Computed values

We ran HSE06 hybrid DFT on the point defect Cu$_{Ga}$ in zinc blende GaP [F-43m, cubic] (charge 0, spin 1, about C3v symmetry, nucleus: P with 1 Cu at 2.31 Å and 3 Ga at 2.34 to 2.37 Å, 2.31 Å from the atom with the most spin, mean of 3 alike) (remark: sensitive to the k-mesh; the isotropic part lacks core polarization) and found that its smallest-magnitude principal value of the ³¹P hyperfine tensor is 45.0 MHz, its ³¹P principal hyperfine coupling constant (intermediate in magnitude) is 58.0 MHz and its largest-magnitude principal value of the ³¹P hyperfine tensor is 183 MHz.